compound & system & functional & remark & oxygen-17 quadrupolar coupling C_Q [MHz] \\
\hline
low-density amorphous InGaZnO4 (5.24 g/cm³) & O atom (bonded to 1 In and 2 Ga; 3.11 Å from the defect) (the higher in coupling of 2 such) at an O vacancy (charge 0; the missing O was bonded to 2 In and 1 Ga; nearest metals In at 2.4 Å, In at 2.5 Å, Ga at 3.1 Å, Ga at 3.4 Å and In at 3.5 Å) & HSE06 on r²SCAN geometries & such values missed their lab check; a learned potential made the glass & 5.78 \\
amorphous phase of In-Ga-Zn-O with 1:3:2 cation stoichiometry & O atom (bonded to 3 Ga; to 1 In and 2 Ga without the defect; 3.36 Å from the defect) at an O vacancy (charge +2; the missing O was bonded to 1 In, 1 Ga and 1 Zn; nearest metals In at 2.4 Å, Zn at 2.4 Å, Ga at 3.2 Å, Ga at 3.3 Å and In at 3.4 Å) & HSE06 on r²SCAN geometries & such values missed their lab check; a learned potential made the glass; includes a lasting rearrangement of the glass; the sign means little, as η is near 1 & 5.89 \\